{"compound": "ScInAlN3", "space_group": "P3m1", "method": "DFT-PBEsol", "lattice constant a [Å]": 3.119, "lattice constant c [Å]": 7.601, "density [g/cm³]": 5.932, "mean distance to the nearest neighbour [Å]": 2.169, "shortest distance between two atoms [Å]": 2.108}
{"compound": "InCu₂Sb (112̄0) surface", "space_group": "P6̄m2", "system": "slab thickness = 12.6 Å", "method": "DFT-PBE", "surface energy [J/m2]": 0.74}
{"compound": "ordered Sn₀.₁₂₅Si₀.₈₇₅C", "space_group": "Pm", "system": "neutral Si-site vacancy (site 4 of 7), simulation box of 32 atoms", "method": "PBE+D3", "remark": "doubtful: the moment doesn't fit the electron count, so bands are partly filled on this k-mesh", "calculated widest gap near the Fermi level [eV]": 0.479, "calculated gap between filled and empty levels [eV]": 0.000}
{"compound": "MgGeAsP", "space_group": "I212121", "method": "SevenNet-0 (machine-learned potential)", "volume [Å³/atom]": 24.0}